formula, symmetry, case, theory, remark, result
trigonal ordered BiTe0.5Se0.5, No. 156, -, PBE+D3(BJ), -, lattice constant a 4.322 Å; lattice constant c 23.17 Å; density 8.298 g/cm³; mean distance to the nearest neighbour 3.018 Å; shortest distance from Se to its first shell of neighbours 2.903 Å; longest distance from Se to its first shell of neighbours 3.117 Å
RuCrCN, P63mc, at 2.5 GPa, DFT-r2SCAN, -, lattice constant a 2.792 Å; lattice constant c 10.78 Å; density 8.174 g/cm³; mean distance to the nearest neighbour 1.988 Å; shortest distance from C to its first shell of neighbours 2.051 Å; longest distance from C to its first shell of neighbours 2.131 Å
1T-SnSSe, -, -, PBE+D3(BJ), -, lattice constant a 3.755 Å; lattice constant c 5.905 Å; density 5.292 g/cm³; mean distance to the nearest neighbour 2.644 Å; shortest distance from Sn to its first shell of neighbours 2.616 Å; longest distance from Sn to its first shell of neighbours 2.699 Å
monoclinic In3Ag3Li2, No. 8, "(001) biaxial strain, ε = +3%", DFT-PBE, doubtful, lattice constant a 9.106 Å; lattice constant b 4.627 Å; lattice constant c 8.911 Å; longest distance from In to its first shell of neighbours 3.321 Å